DFT results

We ran HSE06 on r2SCAN geometries on an O atom (bonded to 1 In, 1 Ga and 1 Zn; 3.21 Å from the defect) at an O vacancy holding one H (charge +1; as H on metal; the missing O was bonded to 2 Ga and 1 Zn; nearest metals Ga at 1.8 Å, Zn at 1.8 Å, Ga at 2.9 Å, Zn at 3.8 Å and Ga at 3.9 Å) in glassy InGaZnO4 (remark: such values missed their lab check; a learned potential made the glass) and found that its electric quadrupole coupling constant C_Q of the O-17 nucleus is 5.30 MHz. We ran optB88-vdW on rev-vdW-DF2 geometries on an ordered monolayer of the thiol C6HF5S (R-SH → RS* + H*, R = pentafluorophenyl, H* on a surface anion) on clean monoclinic HfO2(-111) (3-molecule cell, 3.44 molecules/nm²) (remark: this kind of calculation missed its lab check; such changes were mostly too negative) and found that its coating-induced work function change Δφ from the vacuum level shift under flat-band conditions is 0.90 eV. We ran PBE0-D3(BJ)//ωB97X-D3(BJ) on the gas-phase dissociative ionization e⁻ + CoCl2(py) → CoCl(py)⁺ + Cl + 2 e⁻ (py: pyridine) (remark: not checked against measurements) and found that its thermochemical threshold Eth(0 K) is 10.57 eV. When C2H6 adsorbed on amorphous SiO2 with 4.1 OH per nm² (coverage 0.69 per nm², intact) is calculated with r2SCAN+rVV10 (remark: one small patch, and a learned potential made the glass; the surface is metastable, as it has a lower form), the shortest nonbonded C···H distance between adsorbate C and surface H is 2.37 Å, the largest Δd(C-H) on adsorption is 0.004 Å and the largest Δr(C–C) upon adsorption is 0.003 Å. When an isolated pair of neutral Ca and La atoms (lowest electronic state found) is calculated with scalar-relativistic r2SCAN, the energy of the next electron configuration found above the lowest at 0.25 Å separation is 0.34 eV, the energy of the next electron configuration found above the lowest at 0.4 Å separation is 0.99 eV, the energy of the next electron configuration found above the lowest at 0.5 Å separation is 0.71 eV, the energy of the next electron configuration found above the lowest at 1 Å separation is 0.45 eV, the energy of the next electron configuration found above the lowest at 1.1 Å separation is 0.47 eV and the energy of the next electron configuration found above the lowest at 1.2 Å separation is 0.38 eV. We ran r2SCAN on r2SCAN+rVV10 geometries on a surface Si atom (bonded to 3 N, and to O of the adsorbate; 0.1 Å below the adsorbate-free surface's top heavy atom) beside reacted atomic O (turned into OH (with H from the slab, on Si)) on β-Si3N4(0001) with 6.0 Si-H and 6.0 NH per nm² (adsorbed at an areal density of 0.67/nm²) (remark: other products may be lower) and found that its Bader atomic charge q(Si) in the electronic ground state is 3.12 e and its Bader charge of Si with the core hole (hole charge included) is 3.17 e. We ran DFT-r2SCAN on interstitial Ga in diamond cubic Si [Fd-3m] (in its lowest form at each charge) and found that its relaxation volume in charge state +1 with the Fermi level at the valence band maximum is 14.1 Å³, its ΔV_rel (q = +1, EF = EC) is 11.3 Å³, its biaxial strain coefficient of the formation energy ((001) plane, tensile strain positive) in charge state +1, Fermi energy at the valence-band maximum is -108 meV/% and its dE_f/dε (uniaxial stress ∥ [110], tensile ε > 0, q = +1, EF = E_VBM) is -51 meV/%. When [SnCl3(OH)3]²⁻ in aqueous solution (singlet state, octahedral geometry) is calculated with B3LYP-D4/C-PCM with 12 explicit outer waters, the mean bond length ⟨Sn–Cl⟩ is 2.534 Å, the ⟨r(Sn–OOH)⟩ is 2.058 Å, the count of donated hydrogen bonds to outer-sphere water is 3 and the count of accepted hydrogen bonds from outer-sphere water is 9.